Relaxed structures from a DFT study of H2O2 adsorbed on fluorinated bixbyite Y2O3(111), with 3.1 bridging F per nm²

They can include metastable forms and reference structures, such as a clean host or a free molecule. Learned potentials proposed many of the starting structures, and made any amorphous part.

A slab (F12H2O68Y48), relaxed in r2SCAN+rVV10 with the first 43 atoms held:
130
Lattice="14.9658 0 0 -7.4829 12.9608 0 0 0 26" pbc="T T F"
F 4.047 0.017 5.001
F 12.923 3.493 5
F 5.474 9.456 5.006
F 0.049 6.609 5.212
F -1.782 9.61 5.212
F 1.732 9.696 5.212
O 3.622 6.319 5.573
O -3.82 6.661 5.574
O 0.197 12.935 5.573
O 10.936 0.109 5.799
O 9.258 3.16 5.781
O 2.113 3.43 5.799
O 5.593 3.358 5.781
O 7.597 6.435 5.781
O 9.4 9.412 5.8
Y -1.974 5.538 6.064
Y 3.67 8.479 6.064
Y -1.698 11.896 6.064
Y 3.773 2.04 6.223
Y 7.346 2.067 6.154
Y 11.31 2.242 6.223
Y 9.499 5.325 6.154
Y 5.602 5.561 6.154
Y 7.366 8.671 6.223
Y 0 8.637 6.348
Y 1.764 5.469 6.401
Y -3.626 8.694 6.401
Y 1.86 11.75 6.401
Y 0.272 2.369 6.498
Y -5.563 11.536 6.499
Y 5.291 12.004 6.497
O 1.866 0.789 6.745
O 13.347 1.215 6.743
O 7.237 10.947 6.746
O 5.519 0.789 7.097
O 11.52 4.381 7.097
O -0.263 4.499 7.071
O 5.409 7.783 7.095
O 3.713 10.479 7.072
O -3.451 10.934 7.072
O -1.658 7.551 7.281
O 1.77 7.746 7.28
O -0.112 10.617 7.281
O 7.581 2.325 8.295
O 5.704 5.237 8.298
O 9.169 5.41 8.299
O 11.043 1.952 8.457
O 3.651 2.42 8.457
O 7.752 8.588 8.463
O 2.04 5.142 8.61
O -4.035 8.623 8.619
O 2.006 12.152 8.616
O 0.25 2.14 8.718
O -5.75 11.666 8.722
O 5.491 12.1 8.723
Y 2.119 0.93 9.096
Y 13.096 1.364 9.095
Y 7.229 10.66 9.098
Y 5.637 1.335 9.185
Y 10.995 4.217 9.189
Y 5.821 7.412 9.189
Y 0.005 4.317 9.298
Y 7.486 4.322 9.348
Y -3.736 10.794 9.304
Y 3.722 10.804 9.312
Y 9.151 1.234 9.447
Y 3.979 4.416 9.446
Y 1.876 7.259 9.492
Y 9.329 7.311 9.455
Y -2.112 7.704 9.512
Y 0.251 10.952 9.509
O 1.965 9.486 9.839
O -0.247 6.485 9.877
O -1.727 9.933 9.894
O 4.03 0.01 9.992
O 12.945 3.482 9.99
O 5.465 9.468 10.008
O 7.214 0.07 10.165
O 11.312 6.222 10.172
O 3.935 6.676 10.171
O 5.792 3.224 10.366
O 9.282 3.406 10.371
O 7.38 6.336 10.373
O 13.193 0.88 11.327
O 1.651 1.091 11.326
O 7.599 10.981 11.33
O 9.575 0.849 11.524
O 0.28 4.143 11.524
O 3.448 4.234 11.532
O 9.441 7.853 11.542
O -4.019 10.645 11.532
O 3.708 11.106 11.577
O 1.647 7.379 11.817
O -1.845 7.844 11.846
O 0.27 10.684 11.865
Y -0.256 6.257 12.106
Y 2.156 9.524 12.093
Y -1.911 10.059 12.118
Y -1.749 3.167 12.196
Y 5.625 9.871 12.205
Y -3.865 12.896 12.2
Y 0.002 0 12.257
Y 7.596 0.003 12.402
Y 3.656 6.348 12.4
Y -3.766 6.609 12.406
Y 9.373 3.081 12.523
Y 5.46 3.307 12.518
Y 7.624 6.577 12.523
Y 11.313 0.18 12.56
Y 1.966 3.079 12.553
Y 9.181 9.712 12.556
O -2.099 5.209 12.796
O -1.918 12.187 12.796
O 7.368 2.215 12.864
O 9.386 5.288 12.881
O 5.707 5.471 12.878
O 4.052 8.496 12.864
O 11.367 2.333 13.042
O 3.809 1.958 13.056
O 7.276 8.685 13.054
F -0.05 2.031 13.395
F 5.754 11.905 13.388
F -5.696 11.988 13.394
F 2.016 5.141 13.602
F -4.008 8.647 13.601
F 1.969 12.483 13.82
H 3.701 9.108 14.354
O 2.018 9.983 14.475
H 2.029 10.972 14.484
O 3.297 9.654 15.101

A slab (F12H2O68Y48), relaxed in r2SCAN+rVV10 with the first 43 atoms held:
130
Lattice="14.9658 0 0 -7.4829 12.9608 0 0 0 26" pbc="T T F"
F 4.047 0.017 5.001
F 12.923 3.493 5
F 5.474 9.456 5.006
F 0.049 6.609 5.212
F -1.782 9.61 5.212
F 1.732 9.696 5.212
O 3.622 6.319 5.573
O -3.82 6.661 5.574
O 0.197 12.935 5.573
O 10.936 0.109 5.799
O 9.258 3.16 5.781
O 2.113 3.43 5.799
O 5.593 3.358 5.781
O 7.597 6.435 5.781
O 9.4 9.412 5.8
Y -1.974 5.538 6.064
Y 3.67 8.479 6.064
Y -1.698 11.896 6.064
Y 3.773 2.04 6.223
Y 7.346 2.067 6.154
Y 11.31 2.242 6.223
Y 9.499 5.325 6.154
Y 5.602 5.561 6.154
Y 7.366 8.671 6.223
Y 0 8.637 6.348
Y 1.764 5.469 6.401
Y -3.626 8.694 6.401
Y 1.86 11.75 6.401
Y 0.272 2.369 6.498
Y -5.563 11.536 6.499
Y 5.291 12.004 6.497
O 1.866 0.789 6.745
O 13.347 1.215 6.743
O 7.237 10.947 6.746
O 5.519 0.789 7.097
O 11.52 4.381 7.097
O -0.263 4.499 7.071
O 5.409 7.783 7.095
O 3.713 10.479 7.072
O -3.451 10.934 7.072
O -1.658 7.551 7.281
O 1.77 7.746 7.28
O -0.112 10.617 7.281
O 7.584 2.328 8.294
O 5.702 5.235 8.297
O 9.167 5.407 8.299
O 11.044 1.952 8.458
O 3.646 2.42 8.457
O 7.752 8.587 8.46
O 2.032 5.141 8.612
O -4.038 8.625 8.62
O 2.014 12.157 8.616
O 0.247 2.139 8.721
O -5.745 11.664 8.725
O 5.495 12.101 8.723
Y 2.117 0.927 9.098
Y 13.095 1.362 9.096
Y 7.233 10.659 9.1
Y 5.63 1.342 9.18
Y 10.995 4.218 9.188
Y 5.816 7.413 9.188
Y 0.001 4.318 9.301
Y 7.483 4.323 9.348
Y -3.728 10.789 9.317
Y 3.728 10.8 9.311
Y 9.152 1.238 9.447
Y 3.973 4.42 9.446
Y 1.87 7.261 9.496
Y 9.326 7.31 9.45
Y -2.12 7.708 9.513
Y 0.258 10.957 9.5
O -0.257 6.485 9.879
O 1.98 9.481 9.853
O -1.718 9.929 9.889
O 4.03 0.009 9.999
O 12.94 3.478 9.999
O 5.471 9.47 10.002
O 7.214 0.09 10.143
O 11.305 6.219 10.17
O 3.927 6.672 10.161
O 5.789 3.227 10.368
O 9.283 3.405 10.374
O 7.375 6.336 10.372
O 13.175 0.872 11.337
O 1.643 1.086 11.329
O 7.605 10.983 11.332
O 9.57 0.853 11.542
O 0.269 4.147 11.533
O 3.441 4.235 11.531
O 9.435 7.855 11.534
O -3.993 10.63 11.558
O 3.715 11.117 11.569
O 1.625 7.386 11.823
O -1.87 7.845 11.846
O 0.285 10.73 11.783
Y -0.274 6.268 12.104
Y 2.167 9.531 12.099
Y -1.842 10.065 12.132
Y -1.757 3.168 12.205
Y 5.612 9.853 12.208
Y -3.865 12.887 12.203
Y 7.48 12.954 12.26
Y 7.578 0.019 12.359
Y 3.651 6.37 12.399
Y -3.78 6.611 12.407
Y 9.371 3.086 12.524
Y 5.45 3.316 12.516
Y 7.617 6.579 12.522
Y 11.316 0.171 12.55
Y 1.963 3.081 12.551
Y 9.184 9.706 12.559
O -2.111 5.208 12.811
O 4.033 8.507 12.783
O -1.912 12.199 12.803
O 7.367 2.228 12.871
O 9.376 5.287 12.887
O 5.699 5.478 12.884
O 3.805 1.956 13.059
O 11.361 2.319 13.068
O 7.277 8.683 13.062
F -0.058 2.028 13.401
F 5.741 11.9 13.409
F -5.7 11.986 13.404
F 2.028 5.136 13.622
F -4.086 8.582 13.668
F 1.88 12.253 13.775
O -0.248 9.613 14.344
H 1.256 10.874 14.333
O 1.177 9.877 14.424
H -0.438 9.388 15.265

A slab (F12H2O68Y48), relaxed in r2SCAN+rVV10 with the first 43 atoms held:
130
Lattice="14.9658 0 0 -7.4829 12.9608 0 0 0 26" pbc="T T F"
F 4.047 0.017 5.001
F 12.923 3.493 5
F 5.474 9.456 5.006
F 0.049 6.609 5.212
F -1.782 9.61 5.212
F 1.732 9.696 5.212
O 3.622 6.319 5.573
O -3.82 6.661 5.574
O 0.197 12.935 5.573
O 10.936 0.109 5.799
O 9.258 3.16 5.781
O 2.113 3.43 5.799
O 5.593 3.358 5.781
O 7.597 6.435 5.781
O 9.4 9.412 5.8
Y -1.974 5.538 6.064
Y 3.67 8.479 6.064
Y -1.698 11.896 6.064
Y 3.773 2.04 6.223
Y 7.346 2.067 6.154
Y 11.31 2.242 6.223
Y 9.499 5.325 6.154
Y 5.602 5.561 6.154
Y 7.366 8.671 6.223
Y 0 8.637 6.348
Y 1.764 5.469 6.401
Y -3.626 8.694 6.401
Y 1.86 11.75 6.401
Y 0.272 2.369 6.498
Y -5.563 11.536 6.499
Y 5.291 12.004 6.497
O 1.866 0.789 6.745
O 13.347 1.215 6.743
O 7.237 10.947 6.746
O 5.519 0.789 7.097
O 11.52 4.381 7.097
O -0.263 4.499 7.071
O 5.409 7.783 7.095
O 3.713 10.479 7.072
O -3.451 10.934 7.072
O -1.658 7.551 7.281
O 1.77 7.746 7.28
O -0.112 10.617 7.281
O 7.581 2.319 8.291
O 5.704 5.228 8.29
O 9.151 5.392 8.288
O 11.054 1.946 8.458
O 3.65 2.409 8.455
O 7.742 8.588 8.455
O 2.038 5.151 8.62
O -4.059 8.624 8.611
O 2.018 12.148 8.614
O 0.258 2.158 8.732
O -5.748 11.659 8.73
O 5.488 12.094 8.73
Y 2.119 0.925 9.102
Y 13.107 1.37 9.105
Y 7.236 10.662 9.077
Y 5.636 1.326 9.185
Y 10.991 4.207 9.184
Y 5.824 7.398 9.178
Y 7.485 4.308 9.344
Y 0.008 4.354 9.346
Y -3.723 10.773 9.334
Y 3.707 10.791 9.317
Y 9.154 1.234 9.437
Y 3.979 4.403 9.418
Y 9.315 7.296 9.438
Y 1.88 7.269 9.513
Y -2.153 7.69 9.498
Y 0.243 10.963 9.488
O -0.245 6.543 9.912
O 1.96 9.488 9.889
O -1.709 9.918 9.884
O -2.014 3.492 10.009
O 5.469 9.456 10.007
O -3.449 12.952 10.007
O 11.251 6.195 10.143
O 7.221 0.092 10.151
O 3.962 6.662 10.181
O 5.792 3.215 10.367
O 9.278 3.395 10.365
O 7.363 6.318 10.365
O 13.198 0.868 11.331
O 1.654 1.081 11.33
O 7.571 10.985 11.336
O 9.591 0.855 11.516
O 3.44 4.201 11.499
O 9.382 7.849 11.519
O 0.296 4.212 11.59
O -4 10.597 11.58
O 3.725 11.033 11.603
O -2.059 7.827 11.74
O 1.745 7.364 11.811
O 0.303 10.765 11.758
Y 5.692 9.944 12.136
Y -1.734 3.219 12.217
Y -0.33 6.456 12.183
Y 2.052 9.571 12.161
Y -1.782 10.002 12.156
Y -3.83 12.847 12.215
Y 0.012 0.021 12.265
Y 3.624 6.229 12.365
Y 11.137 6.592 12.397
Y 0.138 12.954 12.387
Y 9.38 3.07 12.515
Y 5.472 3.278 12.518
Y 7.6 6.568 12.508
Y 11.308 0.165 12.553
Y 1.967 3.06 12.559
Y 9.191 9.683 12.576
O -2.119 5.246 12.805
O -1.881 12.153 12.82
O 7.382 2.207 12.879
O 9.328 5.261 12.873
O 5.684 5.463 12.888
O 3.829 1.931 13.041
O 11.378 2.318 13.056
O 4.068 8.505 13.1
O 7.214 8.681 13.057
F -0.043 2.032 13.409
F 5.76 11.901 13.406
F -5.702 11.974 13.399
O -0.379 8.51 13.47
F 2.251 5.014 13.725
F -4.245 8.482 13.724
F 1.995 12.222 13.66
H 4.363 8.427 14.014
O 0.85 8.95 14.178
H 0.493 9.531 14.86

A slab (F12H2O68Y48), relaxed in r2SCAN+rVV10 with the first 43 atoms held:
130
Lattice="14.9658 0 0 -7.4829 12.9608 0 0 0 26" pbc="T T F"
F 4.047 0.017 5.001
F 12.923 3.493 5
F 5.474 9.456 5.006
F 0.049 6.609 5.212
F -1.782 9.61 5.212
F 1.732 9.696 5.212
O 3.622 6.319 5.573
O -3.82 6.661 5.574
O 0.197 12.935 5.573
O 10.936 0.109 5.799
O 9.258 3.16 5.781
O 2.113 3.43 5.799
O 5.593 3.358 5.781
O 7.597 6.435 5.781
O 9.4 9.412 5.8
Y -1.974 5.538 6.064
Y 3.67 8.479 6.064
Y -1.698 11.896 6.064
Y 3.773 2.04 6.223
Y 7.346 2.067 6.154
Y 11.31 2.242 6.223
Y 9.499 5.325 6.154
Y 5.602 5.561 6.154
Y 7.366 8.671 6.223
Y 0 8.637 6.348
Y 1.764 5.469 6.401
Y -3.626 8.694 6.401
Y 1.86 11.75 6.401
Y 0.272 2.369 6.498
Y -5.563 11.536 6.499
Y 5.291 12.004 6.497
O 1.866 0.789 6.745
O 13.347 1.215 6.743
O 7.237 10.947 6.746
O 5.519 0.789 7.097
O 11.52 4.381 7.097
O -0.263 4.499 7.071
O 5.409 7.783 7.095
O 3.713 10.479 7.072
O -3.451 10.934 7.072
O -1.658 7.551 7.281
O 1.77 7.746 7.28
O -0.112 10.617 7.281
O 7.601 2.297 8.309
O 5.706 5.229 8.296
O 9.165 5.389 8.303
O 11.04 1.945 8.473
O 3.652 2.419 8.458
O 7.76 8.577 8.459
O 2.04 5.158 8.608
O -4.052 8.608 8.611
O 2.003 12.15 8.625
O 0.249 2.145 8.72
O -5.753 11.672 8.716
O 5.506 12.104 8.721
Y 2.118 0.932 9.099
Y 13.095 1.356 9.107
Y 7.234 10.653 9.095
Y 5.644 1.326 9.193
Y 10.978 4.199 9.188
Y 5.825 7.404 9.185
Y 0.022 4.338 9.274
Y -3.75 10.788 9.295
Y 3.737 10.801 9.302
Y 7.482 4.304 9.351
Y 3.973 4.423 9.445
Y 9.158 1.213 9.503
Y 1.881 7.297 9.513
Y 9.323 7.295 9.459
Y -2.128 7.691 9.5
Y 0.231 10.933 9.51
O -0.237 6.501 9.872
O 1.987 9.516 9.883
O -1.765 9.909 9.86
O 4.033 0.008 9.998
O -2.011 3.495 9.97
O 5.484 9.455 9.984
O 7.229 0.059 10.202
O 11.3 6.198 10.172
O 3.929 6.683 10.167
O 5.777 3.225 10.355
O 9.272 3.384 10.411
O 7.38 6.32 10.375
O 1.64 1.091 11.328
O 7.61 10.979 11.323
O 13.168 0.912 11.375
O 0.297 4.16 11.504
O 3.437 4.249 11.533
O -4.049 10.651 11.514
O 3.801 11.123 11.518
O 9.593 0.86 11.624
O 9.446 7.83 11.551
O 1.624 7.447 11.845
O -1.872 7.818 11.829
O 0.162 10.607 11.78
Y -1.649 3.2 12.126
Y -0.244 6.293 12.096
Y 2.178 9.653 12.136
Y -1.961 10.024 12.1
Y 5.628 9.837 12.194
Y -3.866 12.89 12.205
Y 7.472 12.952 12.258
Y 3.638 6.409 12.4
Y -3.77 6.574 12.399
Y 0.117 12.871 12.432
Y 5.417 3.325 12.504
Y 7.618 6.563 12.527
Y 9.177 9.704 12.55
Y 9.261 3.033 12.576
Y 1.971 3.084 12.554
Y 11.272 0.042 12.678
O 7.275 2.178 12.831
O -2.073 5.203 12.79
O 4.017 8.542 12.8
O -1.933 12.151 12.831
O 9.359 5.249 12.91
O 5.689 5.488 12.884
O 3.79 1.957 13.064
O 11.433 2.485 13.129
O 7.288 8.667 13.058
F -0.035 2.049 13.393
F 1.956 11.638 13.405
F 5.781 11.858 13.405
F -5.701 11.984 13.397
F 1.987 5.165 13.594
F -3.97 8.662 13.574
H 11.375 2.155 14.059
O 9.406 1.264 14.478
O 10.749 0.728 14.831
H 8.985 1.274 15.345

A slab (F12H2O68Y48), relaxed in r2SCAN+rVV10 with the first 43 atoms held:
130
Lattice="14.9658 0 0 -7.4829 12.9608 0 0 0 26" pbc="T T F"
F 4.047 0.017 5.001
F 12.923 3.493 5
F 5.474 9.456 5.006
F 0.049 6.609 5.212
F -1.782 9.61 5.212
F 1.732 9.696 5.212
O 3.622 6.319 5.573
O -3.82 6.661 5.574
O 0.197 12.935 5.573
O 10.936 0.109 5.799
O 9.258 3.16 5.781
O 2.113 3.43 5.799
O 5.593 3.358 5.781
O 7.597 6.435 5.781
O 9.4 9.412 5.8
Y -1.974 5.538 6.064
Y 3.67 8.479 6.064
Y -1.698 11.896 6.064
Y 3.773 2.04 6.223
Y 7.346 2.067 6.154
Y 11.31 2.242 6.223
Y 9.499 5.325 6.154
Y 5.602 5.561 6.154
Y 7.366 8.671 6.223
Y 0 8.637 6.348
Y 1.764 5.469 6.401
Y -3.626 8.694 6.401
Y 1.86 11.75 6.401
Y 0.272 2.369 6.498
Y -5.563 11.536 6.499
Y 5.291 12.004 6.497
O 1.866 0.789 6.745
O 13.347 1.215 6.743
O 7.237 10.947 6.746
O 5.519 0.789 7.097
O 11.52 4.381 7.097
O -0.263 4.499 7.071
O 5.409 7.783 7.095
O 3.713 10.479 7.072
O -3.451 10.934 7.072
O -1.658 7.551 7.281
O 1.77 7.746 7.28
O -0.112 10.617 7.281
O 7.601 2.297 8.309
O 5.706 5.229 8.296
O 9.165 5.389 8.303
O 11.04 1.945 8.473
O 3.652 2.42 8.459
O 7.76 8.577 8.459
O 2.041 5.158 8.608
O -4.051 8.608 8.611
O 2.002 12.15 8.625
O 0.25 2.145 8.72
O -5.753 11.672 8.716
O 5.506 12.104 8.721
Y 2.118 0.932 9.099
Y 13.095 1.356 9.107
Y 7.234 10.653 9.095
Y 5.644 1.326 9.193
Y 10.978 4.199 9.188
Y 5.825 7.405 9.185
Y 0.022 4.338 9.274
Y -3.75 10.788 9.295
Y 3.737 10.801 9.302
Y 7.482 4.304 9.351
Y 3.973 4.423 9.445
Y 9.158 1.213 9.502
Y 1.881 7.297 9.512
Y 9.323 7.295 9.459
Y -2.127 7.69 9.501
Y 0.231 10.932 9.51
O -0.237 6.501 9.872
O 1.987 9.517 9.883
O -1.765 9.909 9.86
O 4.034 0.008 9.998
O -2.011 3.495 9.969
O 5.484 9.455 9.984
O 7.229 0.059 10.202
O 11.3 6.198 10.172
O 3.929 6.683 10.167
O 5.777 3.225 10.356
O 9.272 3.385 10.411
O 7.38 6.32 10.375
O 1.64 1.091 11.327
O 7.61 10.979 11.323
O 13.169 0.913 11.374
O 0.298 4.16 11.503
O 3.437 4.25 11.533
O -4.049 10.651 11.514
O 3.801 11.123 11.519
O 9.593 0.86 11.623
O 9.446 7.83 11.551
O 1.625 7.447 11.844
O -1.871 7.818 11.829
O 0.162 10.607 11.779
Y -1.648 3.2 12.125
Y -0.243 6.292 12.097
Y 2.177 9.653 12.135
Y -1.961 10.024 12.1
Y 5.627 9.837 12.194
Y -3.866 12.89 12.205
Y 7.472 12.952 12.258
Y 3.638 6.41 12.4
Y -3.77 6.574 12.399
Y 0.117 12.871 12.431
Y 5.417 3.324 12.504
Y 7.618 6.563 12.527
Y 9.177 9.704 12.55
Y 9.26 3.032 12.576
Y 1.97 3.084 12.554
Y 11.27 0.043 12.68
O 7.275 2.177 12.832
O -2.072 5.203 12.79
O 4.017 8.542 12.8
O -1.932 12.151 12.83
O 9.36 5.248 12.909
O 5.689 5.488 12.884
O 3.79 1.957 13.064
O 11.434 2.484 13.128
O 7.288 8.667 13.057
F -0.035 2.049 13.393
F 1.954 11.64 13.405
F 5.781 11.859 13.405
F -5.7 11.984 13.397
F 1.982 5.167 13.591
F -3.97 8.662 13.574
H 11.379 2.162 14.06
O 9.411 1.266 14.48
O 10.752 0.725 14.833
H 8.981 1.259 15.343
